{"formula": "rock-salt AlAs", "sg": "Fm-3m, cubic", "case": "(001)-plane biaxial strain: +1.5%", "xc": "DFT-PBEsol", "average DOS within approximately ±0.2 eV of the Fermi level [states/eV per atom]": 0.408, "mean Fermi velocity ⟨vF⟩ [10⁵ m/s]": 7.409, "E_strained − E_unstrained [meV atom⁻¹]": 5.209, "mean in-plane stress σ∥ (positive = tensile) [GPa]": 2.876}
{"formula": "ZrN", "sg": "P63/mmc, hexagonal", "case": "-3% [1-100] uniaxial strain", "xc": "DFT-r2SCAN", "average DOS within approximately ±0.2 eV of the Fermi level [states/eV per atom]": 0.271, "E_strained − E_unstrained [meV atom⁻¹]": 15.87, "uniaxial normal stress (compression negative) [GPa]": -13.87}